Computed values

Formula	Symmetry	System	Method	Remark	Result
FeAgPd5Cu2	Fmm2	-	PBEsol	-	net magnetic moment μ 0.47 μB/atom
CaV₂O₅	#59	aluminum at the vanadium position, 1/8 substitution	BEEF-vdW	-	net μ_spin per cell 0.000 Bohr magnetons; largest on-site spin moment 0.931 Bohr magnetons
Cs2Ga2As2O	-	(110) film, about 8 Å thick (on the ordered crystal's own axes), with Tl for the outermost Cs	PBEsol	-	average nearest-neighbor distance 2.357 angstrom; thickness between the outermost atoms 6.160 angstrom; nearest-neighbor distance between a substituted site and the rest of the film 2.894 angstrom
Ta₂WMoSe₈	#1	antimony at the selenium position (site 7 of 8), 1/16 substitution	rVV10	-	substitutional energy 1.96 eV
BaSr3Se3Te	Pmmm	-	MACE-MPA-0 (machine-learned potential)	-	shear sound speed (polycrystalline) 2.267 km/s; θD from the mean sound velocity 229.9 K
Ga₅P₄Sb	#82	neutral oxygen interstitial, 30-atom cell, μi = μi(pure element)	HSE06	doubtful: it includes the strain energy of another functional's geometry	formation energy -1.32 eV
VInO₃	#161	-	LDA	-	electronic DOS in a window of about ±0.4 eV centered on the Fermi energy 0.556 states/eV per atom; spin polarization near EF 97.11 %; largest on-site spin moment 1.755 Bohr magnetons
Ta₂CoAl₃	#166	neutral cobalt vacancy, 24-atom cell, μi = μi(pure element)	PBEsol	-	formation energy 2.18 eV